Calculated properties

crystal  space group  system  method  remark  result
LaCsP₄O₁₂  P2₁  -  r2SCAN  -  powder d_eff 0.19 pm/V; max. d_SHG (all polarizations parallel) 0.38 pm/V; Miller's ratio 0.065 pm/V
SC16 gallium monoarsenide  -  at 600 K  r2SCAN  -  frequency at 50% cumulative lattice thermal conductivity 46 cm^-1; frequency at 90% cumulative lattice thermal conductivity 118 cm^-1
Y₄N₂S₃  C2/m  -  r2SCAN  -  ΔHf -2.2 eV atom⁻¹
LaPdBi  F-43m  at 300 K  r2SCAN+rVV10  -  cubic force at classical thermal amplitudes (% of harmonic) 17; percentage contribution of four-phonon processes to the scattering of heat-carrying phonons 15; off-diagonal contribution to lattice thermal conductivity in percent 2
NdCuOTe  P4/nmm  -  r2SCAN+SOC  -  intrinsic carrier density at 900 K 2.3e+16 cm^-3
Cu2In2TeS3  C2  electrons  r2SCAN+SOC  The undoped crystal's own electrons and holes change the coefficient by 10 μV/K or more up to 10¹⁸ per cm³ at 600 K and up to 10¹⁹ at 900 K, and the second set's often at heavier doping and lower temperature too. Those values hang on the gap, and on giving electrons and holes the same relaxation time. r2SCAN usually makes a gap too narrow. HSE06 gives these bands a gap of 1.01 eV  S at carrier concentration 1e+18 cm⁻³ and T = 300 K -184 uV/K; S at carrier concentration 1e+19 cm⁻³ and T = 300 K -64 uV/K; S at carrier concentration 1e+20 cm⁻³ and T = 300 K -24 uV/K
NpPa₆N₁₂  R3̄  at 600 K  r2SCAN  -  κL 4.6 W/mK; isotopically pure lattice thermal conductivity 4.6 W/mK; lattice thermal conductivity κL for 100 nm grains 3.4 W/mK; thermal diffusivity due to phonons 1.7 mm²/s; volumetric heat capacity at constant volume 2.69 MJ/(m³ K); heat-capacity-weighted phonon–phonon linewidth in per cent of frequency 3.4
CaZrAs₂O₈  I4̄m2  -  r2SCAN  signs depend on the cell's orientation  piezoelectric modulus e15 0.46 C/m²; piezoelectric modulus e31 0.18 C/m²
CaGeIrO₆  P3̄1c  at 600 K  r2SCAN  -  cubic force at classical thermal amplitudes (% of harmonic) 19; percentage contribution of four-phonon processes to the scattering of heat-carrying phonons 7; off-diagonal contribution to lattice thermal conductivity in percent 8
RuMg₂H₄  Cmcm  -  r2SCAN  -  ε∞ 6.00; ionic dielectric constant 6.98; RI 2.45; birefringence 0.384; electronic zero-frequency reflectivity R(0) 0.176; electronic polarizability 10.4 Å³ per formula unit
ordered In₀.₅Al₀.₅Sb  P4̄m2  -  r2SCAN+SOC  The undoped crystal's own electrons and holes change the coefficient by 10 μV/K or more up to 10¹⁸ per cm³ at 900 K, and the second set's often at heavier doping and lower temperature too. Those values hang on the gap, and on giving electrons and holes the same relaxation time. r2SCAN usually makes a gap too narrow. HSE06 gives these bands a gap of 1.02 eV  undoped Seebeck coefficient α at 600 K (scattering rate ∝ DOS) -269 uV/K; undoped Seebeck coefficient α at 900 K (scattering rate ∝ DOS) -202 uV/K
vaterite-type yttrium orthoborate  C2/c  p-type transport  HSE06+SOC  -  S at carrier concentration 1e+18 cm⁻³ and T = 600 K 795 uV/K; S at carrier concentration 1e+19 cm⁻³ and T = 600 K 596 uV/K; S at carrier concentration 1e+20 cm⁻³ and T = 600 K 398 uV/K; S at carrier concentration 1e+21 cm⁻³ and T = 600 K 200 uV/K